First-principles data

Compound & Symmetry & Functional & Remark & Calculated band gap of the free-standing monolayer [eV] \\
\hline
2H-tungsten diselenide & - & r2SCAN+D4 & - & 1.69 \\
trigonal GST-225 & - & r2SCAN+D4 & - & 0.78 \\
monoclinic Ho$_{2}$NBr$_{3}$ & C2/m, monoclinic & optB86b-vdW & 4f levels left out & 1.86 \\
monoclinic CuNCl & C2/m, monoclinic & r2SCAN+D3 & - & 2.33 \\
triclinic Ge$_{2}$HS$_{4}$Cl & P1, triclinic & r2SCAN+D4 & - & 3.31 \\
rhombohedral CsNa$_{3}$O$_{2}$ & R-3m, rhombohedral & rev-vdW-DF2 & - & 0.60 \\